DFT results

1. Lu₉ZnGa₂ (Cmmm, #65): SevenNet-0 (machine-learned potential) (remark: doubtful: it relaxed to a cell whose proportions differ from the given one's by over 8%) isotropic shear modulus μ (Hill approximation) 8.06 GPa, Hill-averaged Young's modulus 23.09 GPa, Poisson's ratio (Voigt–Reuss–Hill average) 0.432, vL (polycrystal) 2.656 km s⁻¹, polycrystalline transverse sound velocity 0.916 km s⁻¹, Debye temperature (elastic) 105.2 K
2. PdIn₅ (P4/mmm, #123), +0.75% uniaxial strain along [110]: HSE06 V/N 25.3 Å³/atom
3. TiNi₄Al₅ (P4/mmm, #123), +2% biaxial strain in the (001) plane: HSE12 average DOS within approximately ±0.2 eV of the Fermi level 0.248 states/eV per atom
4. CaTl₂Se₂O₈ (R3̄m, #166): r²SCAN+rVV10 formation energy -1.36 eV atom⁻¹
5. TiVPtS₆ (Cm, #8): PBEsol+SOC net magnetization 0.11 μ_B/atom
6. Sn4Hg2S3Te3 (Pm): PBEsol V/N 28.6 Å³/atom
7. ZrTa₂WC₄ (C2/m, #12): r²SCAN formation energy -0.61 eV atom⁻¹
8. ordered Hf₀.₇₅Ti₀.₂₅Fe₂ (R3m, #160): PBEsol+DMFT max. long-lived d moment (PM state) 0.730 μB, largest instantaneous d-shell magnetic moment 1.932 μB, effective mass enhancement 1.875
9. Y₂Mn₃NiSi₄ (P4̄m2, #115): SevenNet-l3i5 (machine-learned potential) lowest Γ-point phonon frequency excluding acoustic modes (imaginary reported as negative) 100.1 cm⁻¹
10. GdAgOSe (P4/nmm, #129), on the lattice of LaAgOSe: HSE06 maximum local spin moment 6.852 μB
11. Ni₂PtAl₃ (P3m1, #156), +0.5% biaxial strain in the (10-10) plane: HSE06 average DOS within approximately ±0.2 eV of the Fermi level 0.336 states/eV per atom, strain energy 0.245 meV/atom, mean in-plane normal stress in the tension-positive convention 0.995 GPa
12. LaRu₂GeSi (I4mm, #107): HSE06 average DOS within approximately ±0.2 eV of the Fermi level 0.310 states/eV per atom
13. ordered PtSe₀.₅S₀.₅ (P4/mmm, #123): MACE-MPA-0 (machine-learned potential) V/N 17.9 Å³/atom
14. Cu₃BiSe₄ (P4̄3m, #215), on the lattice of Cu3BiS4: HSE06 calculated energy gap 0.00 eV
15. Ba₃ScMn₂O₉ (P3̄m1, #164): PBEsol average DOS within approximately ±0.4 eV of the Fermi level 0.524 states/eV per atom, maximum local spin moment 2.189 μB
16. Pd₄Ag (R3̄m, #166), -1% uniaxial strain along [11-20]: r²SCAN V/N 15.3 Å³/atom
17. C₁₆H₄F₆As₂S₂ (P1̄, #2): HSE06+D3 V/N 13.0 Å³/atom
18. Mg₃FeO₄ (Cmmm, #65): r²SCAN (remark: not the ground state) formation energy -2.51 eV atom⁻¹
19. PdNiSn2 (P4mm), +3% biaxial strain in the (001) plane: r²SCAN V/N 18.8 Å³/atom
20. C₁₈H₁₆S₂ (P2₁/c, #14): LDA (remark: doubtful: it includes the strain energy of another functional's geometry) formation energy -0.09 eV atom⁻¹
21. NaLi₂Rh₃S₆ (R3̄, #148), -0.8% uniaxial strain along [0001]: r²SCAN calculated energy gap 1.21 eV
22. CaIn₂Te₄ (I422, #97): PBEsol CBM effective mass 0.19 m0
23. GaLuO₃ (P2/m, #10): PBEsol CBM effective mass 0.44 m0
24. Ni₆AgAl₂ (Fmmm, #69), on the lattice of Pd6AgAl2: HSE12s calculated energy gap 0.00 eV
25. ZrGaNi₆ (P4/mmm, #123): AM05 (remark: doubtful: it includes the strain energy of another functional's geometry) formation energy -0.39 eV atom⁻¹
26. Al₃GaBP₅ (Cm, #8), -1% uniaxial strain along [001]: r²SCAN V/N 18.4 Å³/atom
27. BiVO₄ (Cmcm, #63): r²SCAN harmonic average of the effective mass of holes over crystal directions 1.752 m0, median of the energy distribution of optical transitions 6.306 eV
28. TaPt (Pm-3m): PBEsol (remark: doubtful: the cell is unstable against strain in DFT) elastic tensor component C11 126.7 GPa, elastic tensor component C12 318.7 GPa, elastic tensor component C44 37.85 GPa
29. ordered Hf₀.₅Ti₀.₅As₀.₅Sb₀.₅ (P6₃mc, #186): r²SCAN average DOS within approximately ±0.2 eV of the Fermi level 0.625 states/eV per atom, isotropic shear modulus μ (Hill approximation) 57.28 GPa, Hill-averaged Young's modulus 145.0 GPa, elastic tensor component C11 148.6 GPa, elastic tensor component C12 59.86 GPa, elastic tensor component C13 87.90 GPa
30. SrTiO₃ (Amm2, #38): LDA (remark: doubtful) total energy with respect to the P4mm structure -0.06 meV/atom
31. Ba₃ZnAs₂O (P4/mmm, #123): TASK calculated lowest direct band-gap energy E_dir 1.610 eV
32. Sr₂UMgO₆ (Fm3̄m, #225): PBEsol (remark: without LO-TO splitting) highest optical phonon frequency at Γ 797 cm⁻¹